Simulation summary

Calculations on ZnV2O(PO4)2 [Pnma, #62] with r2SCAN+U yield a calculated band gap of 1.1 eV. With r2SCAN, we obtain for ZrTa2Ru3 [P4/mmm, #123] a nearest neighbours (Ta–Ru) of 2.65 Å and a nearest neighbours (Zr–Ru) of 2.94 Å. Calculations on Ag5BiS4 [Immm, #71] with r2SCAN shifted to the HSE06 gap yield a calculated onset above band gap of 0.47 eV, an onset of direct absorption at 10 per μm of 1.96 eV, a direct absorption at 589 nm of 12 per μm and an efficiency of an ideal solar cell 0.5 μm thick by direct absorption of 19.0 %. Calculations on Cs2AgPdO4 [Amm2, #38] with r2SCAN yield a hole mass (along a) of 1.7 m_e, a hole mass (along b) of 18 m_e and a hole mass (along c) of 20 m_e. Calculations on YIrAl2 [Cmcm, #63] with r2SCAN yield a calculated band gap of 0.0 eV. With r2SCAN+rVV10, we obtain for Zr3TaTe8 [R-3m, #166] a colour CIELAB (L*) of 58, a colour CIELAB (a*) of 11, a colour CIELAB (b*) of 1 and a colour CIELAB (C*) of 12. With r2SCAN+rVV10, we obtain for C3H9N9O [P21, #4] a nearest neighbours (H–N) of 1.01 Å, a nearest neighbours (C–O) of 1.24 Å, a nearest neighbours (N–N) of 1.30 Å and a nearest neighbours (C–N) of 1.32 Å. With r2SCAN+rVV10, we obtain for AlSiTe3 [P-31m, #162] an electron density of states mass of 1.1 m_e, an effective density of conduction states at 300 K of 3.1e+19 per cm³, a distance to the next conduction band of 0.00 eV, a hole mass of 0.54 m_e, a hole density of states mass of 2.5 m_e and an effective density of valence states at 300 K of 1e+20 per cm³. Calculations on YMnO3 [P21/m, #11] with r2SCAN+U yield an electron density of states mass of 6.1 m_e, an effective density of conduction states at 300 K of 3.8e+20 per cm³, a distance to the next conduction band of its spin of 1.69 eV, a hole mass of 7.1 m_e, a hole density of states mass of 12 m_e and an effective density of valence states at 300 K of 1e+21 per cm³. Calculations on TlMnCl3 [Pnma, #62] with r2SCAN+U yield a mean electron effective mass of 1.00 m_e. Calculations on Sr2NiCu6Zn [C2/m, #12] with r2SCAN yield a reflectance (450 nm) of 60 %, a reflectance (550 nm) of 60 %, a reflectance (633 nm) of 60 % and a reflectance (650 nm) of 60 %. With r2SCAN, we obtain for Nb2CrFe3 [P63/mmc] an elastic constant (C11) of 313 GPa, an elastic constant (C12) of 136 GPa, an elastic constant (C13) of 89.3 GPa, an elastic constant (C33) of 307 GPa and an elastic constant (C44) of 71.0 GPa. Calculations on Y8RuCu2 [C2/m, #12] with r2SCAN yield an elastic constant (C44) of 30.9 GPa, an elastic constant (C55) of 15.0 GPa, an elastic constant (C66) of 32.4 GPa, an elastic constant (C15) of -2.0 GPa, an elastic constant (C25) of 1.9 GPa and an elastic constant (C35) of -7.3 GPa. With r2SCAN+rVV10, we obtain for PbBi6S10 [R-3m, #166] a volume of 26 Å³/atom. With r2SCAN, we obtain for Sr5Ga9 [Cmcm, #63] a states at the Fermi level per eV per atom of its element (Sr 4d) of 0.20, a states at the Fermi level per eV per atom of its element (Ga 4s) of 0.022 and a states at the Fermi level per eV per atom of its element (Ga 4p) of 0.20. With r2SCAN shifted to the HSE06 gap, we obtain for NaBa2Nb5O15 [P4bm, #100] an onset of direct absorption at 1 per μm of 4.49 eV, a calculated onset above band gap of 0.46 eV, an onset of direct absorption at 10 per μm of 4.76 eV, a direct absorption at 589 nm of 0.00 per μm and an efficiency of an ideal solar cell 0.5 μm thick by direct absorption of 0.0 %. Calculations on RbSr2US5 [Immm] with r2SCAN+rVV10 yield a field gradient Vzz (Rb) of 3.08 ×10²¹ V/m², a field gradient's asymmetry (Rb) of 0.48, a quadrupole coupling size (Rb) of 9.94 MHz, a highest NQR line (Rb) of 5.15 MHz, a field gradient Vzz (Sr) of -3.99 ×10²¹ V/m² and a field gradient's asymmetry (Sr) of 0.64. Calculations on BaCd(SO4)2 [C2/m] with r2SCAN yield a distance to the next valence band of 0.04 eV. Calculations on CsMgCl3·6H2O [C2/c, #15] with r2SCAN + spin-orbit coupling yield a valence spin splitting of 0.00 meV, a valence spin splitting coefficient α of 0.00 eV Å, a conduction spin splitting of 0.00 meV and a conduction spin splitting coefficient α of 0.00 eV Å. Calculations on Sc3GaCN [P-3m1, #164] with r2SCAN yield an interband ε2 (0.5 eV) of 53, an interband ε2 (0.75 eV) of 23, an interband ε2 (1 eV) of 14, an interband ε2 (1.25 eV) of 14, an interband ε2 (1.5 eV) of 12 and an interband ε2 (2 eV) of 13. With r2SCAN, we obtain for AuInP2 [C2/m, #12] a bulk modulus of 66 GPa. Calculations on CrSbSe [P213, #198] with r2SCAN + spin-orbit coupling yield an orbital moments (spins along a, Cr) of -0.006 μB, an orbital moments (spins along a, Sb) of -0.002 μB and an orbital moments (spins along a, Se) of 0.003 μB. With HSE06, we obtain for BaV2TeO8 [C2/m, #12] a calculated least direct gap of 2.92 eV, a calculated band gap with spin-orbit coupling of 2.49 eV and a calculated least direct gap with spin-orbit coupling of 2.87 eV. With r2SCAN+rVV10, we obtain for C9H14BrN [P21, #4] a hole mass (along a) of 0.95 m_e and a hole mass (along b) of 21 m_e.